DFT results

compound	case	theory	remark	BE(Hf 4f7/2) relative to E_vac of the surface prior to adsorption (single-line experimental calibration) [eV]
a-HfO2 functionalized with OH at 6.7 groups/nm²	surface Hf atom (bonded to 6 O, and to Cl of the adsorbate; 3.1 Å below the adsorbate-free surface's top heavy atom) beside the adsorbed product of the step O-H* + TaCl5 → O-TaCl4* + HCl, at a coverage of 0.84/nm²	r2SCAN ΔSCF on r2SCAN+rVV10 geometries	its lab check passed, but had no case like this; one small patch, and a learned potential made the glass; its calibration, in a metal, may not carry over; the product may have lower forms; less sure for a transition metal in a compound	21.07